Computed values

Crystal  System  Functional  Remark  Result
regular O atom near the interface of SiO2 on 4H-SiC(1-100)  2.0 Å into the amorphous SiO2 from interface 1, total charge +1, reaction: among the atoms of H in a bond of the channel, a step that breaks C-H and forms O-H  HISS  one path at one site in one model; a more direct path may be much lower; the products have a lower arrangement; not checked against measurements  reverse barrier 1.61 eV
(100)-(2×1) Si0.5Ge0.5 with one F on each dimer atom  etch step (*Si)SiF3 + *Ge-F → *Si + *Ge + SiF4(g) (SiF4 leaving, with a neighbour's F; once the site has reacted with 2 F2), starting bonds around one Si of the site, in Å: r(Si–F) = 1.56, 1.59 and 1.60, r(Si–Si) = 2.34, lateral cell area 1.22 nm²  RPBE//r2SCAN+rVV10  r2SCAN+rVV10 missed its lab check on barriers; one random arrangement of the alloy  transition-state energy relative to the adsorbed products 1.59 eV
α-cristobalite SiO2(101) with 4.9 Q3 silanols (single Si-OH) per nm²  reaction O-H* + V(NEtMe)4 → O-V(NEtMe)3* + HNEtMe (first ligand exchange), slab model with a 1.63 nm² lateral cell  HSE06-D3(BJ)//r2SCAN+rVV10  r2SCAN+rVV10 missed its lab check on barriers; a barrierless path may exist; a higher saddle may lie on the way; other bonds change too; the saddle covers only a later part of the step; the saddle covers only part of the step  energy barrier of the reverse surface reaction, from adsorbed products 0.71 eV
H-passivated Ge(001)-(2×1)  reaction GeH4(g) + H* → GeH3* + H2(g) (exchange with a surface group; the molecule's Ge atom gives one of its own H atoms to the leaving group, and takes the surface's) at a surface Sn atom next to Ge, slab model with a 2.56 nm² lateral cell  HSE06-D3(BJ)//r2SCAN+rVV10  not checked against measurements; the path's product lies well above the lowest  energy barrier of the reverse surface reaction, from adsorbed products 1.38 eV
β-Si3N4(0001) with 6.0 NH2 and 6.0 NH per nm²  etch step (*N)2(*NH)Si(NH2) + HF(g) + NH3(g) → (*N)(*NH)SiF(NH2) + *NH + NH3(g) (HF breaking the Si-N back bond (to *N), with NH3 as the proton's relay), 1.50 nm² cell  rev-vdW-DF2//r2SCAN+rVV10  r2SCAN+rVV10 missed its lab check on barriers  energy barrier of the back reaction from an intermediate 0.23 eV
clean AlN(0001) slab with Al adatoms in 2×2 periodicity  reaction PH3(g) → PH2* + H* (dissociative adsorption; PH2 goes to the Al rest atom and H to the Al adatom) at an adatom and the nearest rest atom (bare Al and bare Al), simulation box cross-sectional area: 1.00 nm2  rev-vdW-DF2//r2SCAN+rVV10  r2SCAN+rVV10 missed its lab check on barriers; a lower path may exist; one fragment hasn't reached its own site; other bonds change too  reverse barrier 1.32 eV
Ge(100)-2×1 with the dangling bond of every dimer atom saturated by one H  etch step (*Ge)GeCl3 → *GeCl + GeCl2(g) (GeCl2 leaving; once the site has reacted with 2 HCl), simulation box with 1.28 nm² in-plane area  r2SCAN+rVV10  this method missed its lab check on barriers; may include the relief of strain in an etched pit  backward activation energy Ea,b (adsorbed products as reference) 0.30 eV
threefold-coordinated Si with two Si and one O neighbours and a dangling bond, near the SiO2/Si(001) interface (model 3)  0.7 Å into the Si from interface 2, total charge 0, reaction: Si• + H2O → Si-OH + H  HISS  one path at one site in one model; the bonds that change differ from those named; the released atom ends up bonded, not free; only one step of a longer route, starting from an intermediate; not checked against measurements  reverse barrier 1.03 eV